Calculated properties

shorted FeCAP made of (001)-oriented Pca21 Hf0.5Zr0.5O2 and Mo(110) electrodes, 8 cation planes thick, ordered alloy, bcc Mo strained to fit the film, abrupt single-domain model, polarization counted from cubic fluorite, with Al in place of the metal of the electrode's first plane at its top interface, polarized away from the top interface, at the interface that the polarization points away from by r2SCAN+rVV10 (remark: not checked against measurements; an electrode reconstructed) → areal density of contacts from the film's Zr to the electrode's Al 8.8 per nm², shortest length of contacts from the film's Zr to the electrode's Al 2.97 Å, mean length of contacts from the film's Zr to the electrode's Al 3.16 Å